Computed values

HISS gives the (100) surface of BaAg2SiSe2Te2 [C2] (3.7 Å film) a theoretical minimum vertical band gap of 2.893 eV.
r²SCAN gives the (11-20) surface plane of CaSb [No. 160] (4.8 Å film) an electron affinity (EA) of 3.3 eV.